DFT results

H3PO4-mediated aqueous cleavage of the Hf-O bond, doped/mixed HfO2 cluster model Hf(OH)3-OY(OH)2(H2O), 3 additional explicit water molecules, 1 M etchant, pathway in which the metal first binds the incoming group
functional: ωB97M-V/SMD//B3LYP-D4
remark: this method missed its lab check; the metal has fewer neighbors than in many solids, so may react far more easily than its film; the metal may hold too few waters; ωB97M-V's barriers on metals are below measured ones; forms with a further bridge, which can be much lower, were left out
gas-phase ΔEel part of the activation Gibbs energy at 25 °C: 26.1 kJ/mol
continuum solvation component of the Gibbs free energy barrier at 25 °C: 18.6 kJ/mol
ΔZPE‡ at 25 °C: 0.7 kJ/mol
ΔH_therm contribution to ΔG‡(25 °C): -2.8 kJ/mol
−TΔS‡ at 25 °C: 6.0 kJ/mol

interstitial Ir in amorphous NbN, largest-void insertion with ionic relaxation, mean of the per-site values
functional: PBEsol on r²SCAN geometries
remark: the same calculation in r2SCAN missed its lab check; a learned potential made the glass; other atoms move most in some hops; an estimate, as the glass settled further at some sites; the glass settled further at some sites; single hops understate the barrier to diffusion
solution energy at the saddle point of the lowest-barrier hop, relative to bulk Ir: 2.49 eV